DFT results

low-density non-crystalline InGaZnO4 (mass density 5.53 g/cm³), In atom (bonded to 5 O; 3.29 Å from the defect) at an O vacancy (charge +2; the missing O was bonded to 2 Ga and 3 Zn; nearest metals Zn at 2.1 Å, Ga at 2.2 Å, Zn at 2.4 Å, Zn at 2.4 Å and Ga at 2.8 Å) by r2SCAN (remark: not checked against measurements; a learned potential made the glass; includes a lasting rearrangement of the glass; without the cell's charged background, about 0.2 eV higher per unit of positive charge; with the core hole its sign may differ) => initial-state ΔBE(In 1s) vs. the In mean in the defect-free film 0.24 eV, In 1s BE shift (initial state only, same atom, defective minus pristine) 0.03 eV